Within HISS, CsTlK2I4 (space group #10) (remark: doubtful) is found to have a harmonic average of the effective mass of holes over crystal directions of 1.995 m₀.
Within rev-vdW-DF2, GaAsSiS (space group #156) is found to have a harmonic average of the effective mass of holes over crystal directions of 0.323 m₀, a Hill-averaged shear modulus GH of 21.71 GPa, an aggregate Young's modulus Y (VRH) of 53.68 GPa, an elastic constant C11 of 120.9 GPa and an elastic constant C12 of 26.34 GPa.
Within PBEsol, K6AgAuO2 (space group #187) (remark: doubtful) is found to have a harmonic average of the effective mass of holes over crystal directions of 3.370 m₀.
Within r²SCAN, CsZnSbBr4Cl2 (space group #5) is found to have a harmonic average of the effective mass of holes over crystal directions of 6.089 m₀, a highest Γ-point phonon frequency of the simulation cell of 228.5 cm⁻¹ and a mixing energy relative to CsZnSbCl6 and CsZnSbBr6 in the P312 structure of -1.325 meV/atom.
AuIrO2 (space group #194) was studied in r²SCAN (remark: doubtful: two programs disagree under PBEsol), where its harmonic average of the effective mass of holes over crystal directions equals 2.510 m₀.
Within PBEsol, Ga3BN2P2 (space group #115) (remark: doubtful: the gap is so narrow that the bands may be inverted) is found to have a harmonic average of the effective mass of holes over crystal directions of 0.216 m₀.
Ni2GeO6 (space group #12) was studied in r²SCAN+rVV10, where its harmonic average of the effective mass of holes over crystal directions equals 2.556 m₀.
Within r²SCAN, BeMg2CdTe4 (space group Cm) is found to have a harmonic average of the effective mass of holes over crystal directions of 0.382 m₀, a highest Γ-point phonon frequency of the simulation cell of 423.3 cm⁻¹ and a mixing energy relative to BeCd3Te4 and BeMg3Te4 in the Cm structure of 2.130 meV/atom.